Computed values

crystal; system; theory; remark; mean reaction energy (from zero up to this coverage) [eV]
Si(100)-(2×1), with one Cl on each dimer atom, after replacing 3.4 Cl per nm² by F; reaction Cl(surface) + HF(g) → F(surface) + HCl(g), 1.18 nm² cell; RPA@PBEsol//r2SCAN+rVV10; r2SCAN+rVV10 missed its lab check on metals; -0.15